formula, symmetry, case, theory, result
perovskite YGaO3, Pnma, temperature: 300, r²SCAN, share of the heat-carrying phonons' scattering that is by four-phonon collisions at 300 K by the Boltzmann equation in r2SCAN 5 %; free path beyond which half of the heat is carried at 300 K by the Boltzmann equation in r2SCAN 40.9 nm
lithium radium fluoride LiRaF3, Pm-3m, temperature: 300, r²SCAN, share of the heat-carrying phonons' scattering that is by four-phonon collisions at 300 K by the Boltzmann equation in r2SCAN 10 %; free path beyond which half of the heat is carried at 300 K by the Boltzmann equation in r2SCAN 12.1 nm
Ca3UAs4, I4/mmm, -, r2SCAN+rVV10, share of the heat-carrying phonons' scattering that is by four-phonon collisions at 300 K by the Boltzmann equation in r2SCAN 16 %; lattice thermal conductivity in its best direction at 300 K by the Boltzmann equation in r2SCAN 11.51 W/(m K)
cesium tantalum tungsten nitride CsTaWN4, P6_3, temperature: 300, r²SCAN, share of the heat-carrying phonons' scattering that is by four-phonon collisions at 300 K by the Boltzmann equation in r2SCAN 32 %; free path beyond which half of the heat is carried at 300 K by the Boltzmann equation in r2SCAN 2.8 nm
thallium copper zirconium sulfide Tl2Cu2ZrS4, C2/m, temperature: 300, r²SCAN, share of the heat-carrying phonons' scattering that is by four-phonon collisions at 300 K by the Boltzmann equation in r2SCAN 23 %; free path beyond which half of the heat is carried at 300 K by the Boltzmann equation in r2SCAN 3.7 nm
beryllium palladium sulfide BePdS2, P-4m2, temperature: 300, r²SCAN, share of the heat-carrying phonons' scattering that is by four-phonon collisions at 300 K by the Boltzmann equation in r2SCAN 6 %; free path beyond which half of the heat is carried at 300 K by the Boltzmann equation in r2SCAN 111.5 nm
SrTiO3 (strontium titanium trioxide), Ima2, "temperature: 300, grain: 20", r²SCAN, share of the heat-carrying phonons' scattering that is by four-phonon collisions at 300 K by the Boltzmann equation in r2SCAN 16 %; free path beyond which half of the heat is carried at 300 K by the Boltzmann equation in r2SCAN 2.1 nm
ZrIBr, P2_1/m, temperature: 300, r2SCAN+rVV10, share of the heat-carrying phonons' scattering that is by four-phonon collisions at 300 K by the Boltzmann equation in r2SCAN 4 %; free path beyond which half of the heat is carried at 300 K by the Boltzmann equation in r2SCAN 40.5 nm
NbS2Cl2, C2/m, temperature: 300, r2SCAN+rVV10, share of the heat-carrying phonons' scattering that is by four-phonon collisions at 300 K by the Boltzmann equation in r2SCAN 5 %; free path beyond which half of the heat is carried at 300 K by the Boltzmann equation in r2SCAN 55.1 nm
La2GeBr2, P-3m1, temperature: 300, r2SCAN+D4, share of the heat-carrying phonons' scattering that is by four-phonon collisions at 300 K by the Boltzmann equation in r2SCAN 10 %; free path beyond which half of the heat is carried at 300 K by the Boltzmann equation in r2SCAN 32.5 nm
potassium lanthanum palladium oxide KLaPdO3, C2/m, temperature: 300, r²SCAN, share of the heat-carrying phonons' scattering that is by four-phonon collisions at 300 K by the Boltzmann equation in r2SCAN 11 %; free path beyond which half of the heat is carried at 300 K by the Boltzmann equation in r2SCAN 32.0 nm
fluorite-type strontium dibromide, -, temperature: 300, r2SCAN+rVV10, share of the heat-carrying phonons' scattering that is by four-phonon collisions at 300 K by the Boltzmann equation in r2SCAN 10 %; free path beyond which half of the heat is carried at 300 K by the Boltzmann equation in r2SCAN 8.3 nm